Ga2O3 (amorphous), O atom (bonded to 3 Ga; 3.76 Å from the defect) (the lower in coupling of 2 such) at interstitial H (charge -1; as a hydroxyl; nearest metals Ga at 2.3 Å, Ga at 2.3 Å, Ga at 2.4 Å, Ga at 2.5 Å and Ga at 2.9 Å) by LAK on r2SCAN geometries (remark: such values missed their lab check; a learned potential made the glass; metals trap two of the electrons; includes a lasting rearrangement of the glass) -> ¹⁷O quadrupolar coupling constant C_Q 3.90 MHz
Ca/Hf co-doped BaTiO3 perovskite (6 Ca replacing Ba and 6 Hf replacing Ti per 8 f.u.), one special quasirandom structure, stress-free by r2SCAN+rVV10 (remark: not checked against measurements; the perovskite cell's tilts and polarity may come from its cation order) -> formation energy relative to 0.25 perovskite BaTiO3 + 0.75 perovskite CaHfO3 143.9 meV per formula unit
adsorbed bismuth cluster of 5 atoms on single-layer WS2, most stable configuration found, no reaction with the surface by r2SCAN+rVV10 (remark: this method missed its lab check) -> E_b = [n E_adatom/slab − E_cluster/slab − (n − 1) E_slab]/n 1.73 eV, ΔE for detaching one adatom to infinite separation on the surface 1.25 eV, binding energy per atom relative to free atoms (positive = bound) 2.01 eV, energy cost of dividing into two surface-bound clusters with 3 and 2 atoms 2.35 eV
V_O in a-In-Ga-Zn-O (In:Ga:Zn = 1:3:2), 3-site average, 2 Ga + 1 Zn around O by HSE06 (remark: a learned potential made the glass; not checked against measurements) -> smallest single-jump barrier for the vacancy to move, charge +2 0.49 eV